Computed values

RPBE predicts that TiSiO4 (space group I-4m2) (remark: doubtful: it includes the strain energy of another functional's geometry) has an E_f of -2.7 eV per atom.

PBE gives V2C (space group P-3m1) (on the lattice of Nb2C) a DOS near EF (about ±0.2 eV) of 0.877 states/eV per atom and a ⟨vF⟩ of 1.811 10⁵ m/s.

GW (G₀W₀@PBE) predicts that rock-salt magnesium monoxide (+2.4% biaxial strain in the (001) plane, other dimensions held) has a theoretical direct band gap of 6.570 eV. In the lab, unstrained MgO (rocksalt, Fm-3m) shows a band gap of 7.77 eV (300 K).

r2SCAN predicts that cubic Laves phase LaNi2 has a DOS near EF (about ±0.2 eV) of 0.558 states/eV per atom.